First-principles data

SrSnSeO6 (P312) | r²SCAN+D3(BJ) | mean electron mass: 0.49 m_e
Ca3 S5 Se1 Zn3 (P3m1) | DFT (PBEsol) | mean electron mass: 0.21 m_e
TlSe-type KInS2 | optB88-vdW | mean electron mass: 0.30 m_e
F2 O6 Sc1 Se2 Y1 (Pm) | DFT (PBEsol) | mean electron mass: 2.40 m_e
Li4Be4AsP3 (Imm2) | HSE12 | mean electron mass: 0.31 m_e
Cd3 Mg2 S1 Se4 (Imm2) | vdW-DF2 | mean electron mass: 0.11 m_e
In2 O5 Sr2 (I-42m) | DFT (PBEsol) | mean electron mass: 0.30 m_e
Ga1 In2 N5 Y2 (R-3m) | LDA (VWN) | mean electron mass: 0.16 m_e
Ca1 Hf1 Mg1 N4 Zr1 (P2/m) | r2SCAN meta-GGA (remark: doubtful) | mean electron mass: 0.33 m_e
NaSrTlCl6 (P312) | mTASK | mean electron mass: 1.41 m_e
NaAgS (Cmme) | r2SCAN meta-GGA | mean electron mass: 0.45 m_e
Cs3 K1 Li4 O4 (P1) | r2SCAN meta-GGA | mean electron mass: 0.47 m_e
Cs1 N4 Rb1 V2 (F-43m) | DFT (PBEsol) | mean electron mass: 0.21 m_e
Hf3 O8 Sr2 (C2/m) | r2SCAN meta-GGA (remark: doubtful) | mean electron mass: 1.36 m_e
Pb5 Sn1 Te6 (C2/m) | SCAN+rVV10 (remark: doubtful) | mean electron mass: 0.13 m_e
Mg2 Na1 P2 Rb1 (P4mm) | r2SCAN meta-GGA | mean electron mass: 0.24 m_e